1. MnCr3Te8 (R-3m): r2SCAN + SOC MAE density -1.57 MJ/m³, magneto-crystalline anisotropy energy E_MCA -0.78 meV per magnetic atom, spin-only magnetisation 0.39 T